{"formula": "magnesium rhodium boride (Mg₂Rh₅B₄)", "sg": "Fmmm", "xc": "r²SCAN", "lattice parameter a [angstrom]": 5.391, "lattice constant b [angstrom]": 9.396, "c lattice constant [angstrom]": 11.13}